Q: What does GGA-PBEsol give for trigonal Cu₂ScGaO₄ [P3̄m1] (1 + 1 superlattice)?
A: The volumetric mass density is 5.383 g/cm^3, the average nearest-neighbor distance is 1.884 Å, the lattice parameter along the a axis is 3.092 Å, the length of lattice vector c is 11.39 Å, the average bond length from Sc to its 6 closest atoms is 2.079 Å and the average bond length from Ga to its 6 closest atoms is 2.032 Å.

Task: estimate the GGA-PBEsol result for trigonal In₂O₃ [P3̄m1].
Answer: volumetric mass density 7.461 g/cm^3, average nearest-neighbor distance 2.160 Å, lattice parameter along the a axis 3.427 Å, length of lattice vector c 6.075 Å and average bond length from In to its 7 closest atoms 2.305 Å
As measured, In2O3 (bcc, Ia-3) has a density of 7.18 g/cm³.